DFT results

orthorhombic TiNiSi (Pnma), -1% uniaxial strain along [100] by CHGNet 0.3.0 (machine-learned potential) -> strain energy 0.390 meV atom⁻¹, uniaxial stress (tension positive) -0.904 GPa
tetragonal IrWO$_4$ (I4$_1$md), +1.6% uniaxial strain along [100], other dimensions held by r2SCAN (remark: doubtful) -> strain energy 3.804 meV atom⁻¹
tetragonal PtNi$_4$Al$_5$ (P4/m), -3% biaxial strain in the (001) plane by SevenNet-l3i5 (machine-learned potential) -> strain energy 2.705 meV atom⁻¹, average in-plane stress (tensile positive) -0.970 GPa
Ba3GeO (Pnma), +3.6% shear strain between [001] and [100] by r2SCAN -> strain energy 2.845 meV atom⁻¹, σ$_{shear}$ 0.815 GPa
monoclinic Co$_3$Pt$_2$Cu (C2/m), -0.75% biaxial strain in the (001) plane by MACE-MPA-0 (machine-learned potential) -> strain energy 1.431 meV atom⁻¹, average in-plane stress (tensile positive) -2.378 GPa
cubic CrAu$_3$ (Pm-3m), -2% biaxial strain in the (001) plane by r2SCAN (remark: doubtful) -> strain energy 4.913 meV atom⁻¹
monoclinic Hf$_3$Ta$_2$N$_5$ (C2/m), +2.4% biaxial strain in the (001) plane by PET-MAD-S 1.6 (machine-learned potential) -> strain energy 17.27 meV atom⁻¹, average in-plane stress (tensile positive) 10.15 GPa
orthorhombic SrPb$_4$Se$_4$S (Immm), -3% biaxial strain in the (100) plane by PET-MAD-S 1.6 (machine-learned potential) -> strain energy 15.51 meV atom⁻¹, average in-plane stress (tensile positive) -2.987 GPa
MoWPt4 (C2/m), -0.8% biaxial strain in the (100) plane by PET-MAD-S 1.6 (machine-learned potential) -> strain energy 3.559 meV atom⁻¹, average in-plane stress (tensile positive) -4.651 GPa
body-centered cubic silver phosphate, +1.6% uniaxial strain along [001] by MACE-MPA-0 (machine-learned potential) -> strain energy 0.472 meV atom⁻¹, uniaxial stress (tension positive) 0.647 GPa
tetragonal SnPtS$_4$ (P-4m2), +3% uniaxial strain along [001], other dimensions held by PBEsol -> strain energy 3.963 meV atom⁻¹, uniaxial stress (tension positive) 2.022 GPa
Mn2CoAl3 (P4/mmm), -1.5% biaxial strain in the (001) plane by PET-OMat-S (machine-learned potential) -> strain energy 4.749 meV atom⁻¹, average in-plane stress (tensile positive) -4.118 GPa